Calculated properties

Compound; System; Theory; Remark; Result
reaction Al(N(CH3)2)3* → Al(N(CH3)2)2* + N(CH3)2* on Al-terminated θ-CuAl2(001) precovered with 2.2 dmap per nm²; 1.83 nm² cell, dmap: 1-dimethylamino-2-propoxide; optB88-vdW//rev-vdW-DF2; "the same calculation in rev-vdW-DF2 missed its lab check on clean surfaces' barriers; the surface itself rearranges; the layer rearranges into a higher form than its reference, and a lower one may exist; any barrier to entering the layer is left out"; ETS relative to the gas-phase reactant -0.45 eV
amorphous indium gallium zinc oxide with an atomic ratio of In:Ga:Zn = 3:1:1; "In atom (bonded to 5 O and 1 H; to 6 O without the defect; 2.01 Å from the defect) at an O vacancy holding one H (charge +1; as H on metal; the missing O was bonded to 3 In and 1 Zn; nearest metals In at 2.1 Å, In at 2.2 Å, Zn at 2.6 Å, In at 2.7 Å and Zn at 2.9 Å)"; DFT (r2SCAN); "not checked against measurements; a learned potential made the glass; without the cell's charged background, about 0.2 eV higher per unit of positive charge; with the core hole its sign may differ"; "In 1s XPS binding energy shift (initial-state approximation) referenced to the mean of all In sites in the defect-free film 0.29 eV; In 1s binding energy shift in the initial-state approximation, relative to the same atom without the defect 0.25 eV"